formula	space group	theory	result
CsVCl6	F-43m, #216	r2SCAN	shear modulus (Hill average) 2.35 GPa; Young's modulus (Hill average) 6.30 GPa; elastic constant C11 8.50 GPa; elastic constant C12 5.71 GPa; elastic constant C44 3.32 GPa
MgZrNi4	F-43m, #216	EAM (force field)	shear modulus (Hill average) 57.67 GPa; Young's modulus (Hill average) 152.6 GPa; elastic constant C11 201.8 GPa; elastic constant C12 115.2 GPa; elastic constant C44 69.82 GPa; Poisson's ratio (Hill average) 0.323